Within PET-OMAD-S (machine-learned potential), RuPt [P4/mmm] (+2.25% shear strain between [001] and [100]) is found to have an energy relative to the unstrained cell of 4.433 meV/atom and a shear stress of 4.450 GPa. Within PET-OMat-S (machine-learned potential), Pt7Ti [I4/mmm] ((001) biaxial strain, ε = -0.5%) is found to have an energy relative to the unstrained cell of 0.556 meV/atom and a mean in-plane stress, positive in tension of -1.170 GPa. Within SevenNet-0 (machine-learned potential), Mg3MoN4 [Pmn21] (-0.75% biaxial strain in the (010) plane) is found to have an energy relative to the unstrained cell of 0.676 meV/atom and a mean in-plane stress, positive in tension of -1.091 GPa. Within DFT-PBEsol, Cd3ZnS2Te2 [R3m] (-1% biaxial strain in the (0001) plane) is found to have an energy relative to the unstrained cell of 1.600 meV/atom and a mean in-plane stress, positive in tension of -0.928 GPa. Within PET-OMat-S (machine-learned potential), GeMn16Sn [C2/m] (uniaxial strain ∥ [010]: +3.6%) is found to have an energy relative to the unstrained cell of 7.923 meV/atom and a uniaxial stress, positive in tension of 5.731 GPa. chalcopyrite AgInSe2 [I-42d] (+2.4% uniaxial strain along [001], other dimensions held) was studied in rSCAN, where its energy relative to the unstrained cell equals 2.982 meV/atom and its uniaxial stress, positive in tension equals 1.440 GPa. BaCa3Ge4O12 [Pm] ((100) biaxial strain, ε = -1.2%) was studied in rigid-ion Morse (force field) (remark: doubtful), where its energy relative to the unstrained cell equals 4.371 meV/atom and its mean in-plane stress, positive in tension equals -5.452 GPa. rock-salt CdTe ((110) biaxial strain, ε = +1.5%) was studied in MACE-MPA-0 (machine-learned potential), where its energy relative to the unstrained cell equals 2.770 meV/atom and its mean in-plane stress, positive in tension equals 1.001 GPa. Within DFT (r2SCAN), Cd3MgS3Se [Pmmm] ((100) biaxial strain, ε = -0.75%) is found to have an energy relative to the unstrained cell of 1.208 meV/atom and a mean in-plane stress, positive in tension of -1.086 GPa. Within MACE-MPA-0 (machine-learned potential), Ga2IrO6 [Pnnm] (uniaxial strain ∥ [100]: -1%) is found to have an energy relative to the unstrained cell of 0.135 meV/atom and a uniaxial stress, positive in tension of -0.385 GPa. Within DFT (r2SCAN), AuSbO2 [R-3m] (-1% biaxial strain in the (0001) plane) is found to have an energy relative to the unstrained cell of 1.327 meV/atom and a mean in-plane stress, positive in tension of -1.091 GPa. Within DFT-PBEsol, As4HgIn4Se [R3m] (sheared by +0.75% between the [0001] and [1-100] axes) is found to have an energy relative to the unstrained cell of 0.102 meV/atom and a shear stress of 0.154 GPa. Within MACE-MPA-0 (machine-learned potential), Hf2RuTi [P4/mmm] ((001) biaxial strain, ε = -1.5%) is found to have an energy relative to the unstrained cell of 5.774 meV/atom and a mean in-plane stress, positive in tension of -3.387 GPa. cubic K2SnCl6 [Fm-3m] (-2% biaxial strain in the (001) plane) was studied in DFT-PBEsol, where its energy relative to the unstrained cell equals 2.286 meV/atom and its mean in-plane stress, positive in tension equals -0.538 GPa. AuBiCa [P63mc] ((0001) biaxial strain, ε = +1.5%) was studied in PET-MAD-S 1.6 (machine-learned potential), where its energy relative to the unstrained cell equals 4.492 meV/atom and its mean in-plane stress, positive in tension equals 1.787 GPa. Within rigid-ion Morse (force field), post-perovskite Fe2O3 [Cmcm] (+2.4% biaxial strain in the (010) plane) is found to have an energy relative to the unstrained cell of 13.87 meV/atom and a mean in-plane stress, positive in tension of 9.963 GPa.